Simulation summary

[PBEsol] ZnCdS2 (space group P-4m2, No. 115): lowest q = 0 optical phonon frequency ν_opt (minus sign if imaginary) = 61.84 cm^-1, direction-averaged lattice contribution to the thermal conductivity at 300 K = 13.94 W/(m·K), phonon thermal conductivity perpendicular to the c-axis at 300 K = 14.26 W/(m·K), lattice thermal conductivity (κxx + κyy + κzz)/3 at 300 K with one isotope per element = 14.92 W/(m·K)